{"compound": "SrTeO4 (strontium tellurate)", "space_group": "No. 60", "system": "(001) face, t_film = 7.6 Å", "method": "HSE", "E_vac − E_CBM [eV]": 3.64}
{"compound": "SrAgBi", "space_group": "No. 186", "system": "(11-20) face, t_film = 4.9 Å", "method": "HISS", "E_vac − E_CBM [eV]": 3.08}
{"compound": "Hg2ZnTe3", "space_group": "I-4m2", "system": "(100) surface, 11.2 Å film", "method": "PBEsol+D3", "E_vac − E_CBM [eV]": 4.29}
{"compound": "InGa2AlSe6", "space_group": "No. 15", "system": "(001) face, t_film = 13.0 Å", "method": "DFT-LDA", "E_vac − E_CBM [eV]": 5.13}
{"compound": "KZnP", "system": "(11-20)-oriented film, film thickness ~10 Å, plane indexed on the ordered lattice, Na replacing the outermost K atoms", "method": "HISS", "E_vac − E_CBM [eV]": 2.23}
{"compound": "PbSnS2", "system": "(10-10)-oriented film, around 8 Å thick, {211} surface in the parent cubic setting, substitutional Zn on the outermost Pb sites", "method": "GGA-PBEsol", "E_vac − E_CBM [eV]": 4.30}
{"compound": "ZnSiO3 (zinc metasilicate)", "space_group": "No. 160", "system": "(11-20) face, t_film = 6.3 Å", "method": "r²SCAN", "E_vac − E_CBM [eV]": 3.24}
{"compound": "orthorhombic LaYO3", "space_group": "Pnma", "system": "(001) surface, 8.8 Å film", "method": "HISS", "E_vac − E_CBM [eV]": 1.43}
{"compound": "HfZrSSe3", "space_group": "No. 8", "system": "two-dimensional structure, 3-layer", "method": "SCAN", "remark": "doubtful", "E_vac − E_CBM [eV]": 5.19}
{"compound": "Mg2BrI3", "space_group": "Pm", "system": "sheet, 2 layers", "method": "TASK", "E_vac − E_CBM [eV]": 1.02}
{"compound": "KP (potassium monophosphide)", "space_group": "No. 19", "system": "(100) face, t_film = 15.0 Å", "method": "HSE", "E_vac − E_CBM [eV]": 2.48}
{"compound": "MnS2 (manganese disulfide)", "system": "two-dimensional structure", "method": "r²SCAN", "E_vac − E_CBM [eV]": 5.40}
{"compound": "IrP2 (iridium diphosphide)", "space_group": "No. 14", "system": "(010) face, t_film = 11.6 Å", "method": "HSE", "E_vac − E_CBM [eV]": 4.94}
{"compound": "Ga2Al3As4Sb", "space_group": "Imm2", "system": "(010) surface, 6.1 Å film", "method": "r²SCAN", "E_vac − E_CBM [eV]": 4.86}
{"compound": "FeGeOS", "space_group": "No. 19", "system": "(010) face, t_film = 7.2 Å", "method": "HSE", "remark": "doubtful", "E_vac − E_CBM [eV]": 4.38}
{"compound": "IrSbP", "space_group": "P21/c", "system": "(010) surface, 6.2 Å film", "method": "GGA-PBEsol", "E_vac − E_CBM [eV]": 4.60}